DFT results

Compound & Case & Theory & Remark & ⟨d(H–In)⟩ (defect H, 2 neighbors, 64-site cell, 1 k-point) [Å] \\
\hline
CuAu-I ordered InGaAs2 & hydrogen–vacancy defect pair (H_i–Vac_As), In and Ga in alternate (001) planes (the real alloy is mostly random), charge +2, C2v symmetry & HSE06 at r²SCAN's lattice & the structure may be metastable in r2SCAN & 2.020 \\